DFT results

When the gas-phase reaction ScI → Sc + I is calculated with PBE0-D3(BJ) (remark: a ground state's spin is unsure), the Sc-I distance to the leaving ligand in the reactant is 2.637 Å, the total Wiberg-Mayer bond order to the leaving ligand is 1.03, the relaxed force constant of the bond that breaks is 135 N/m, the Bader charge on the leaving ligand in the reactant is -0.68 e and the electronic dissociation energy to unrelaxed fragments is 334 kJ/mol.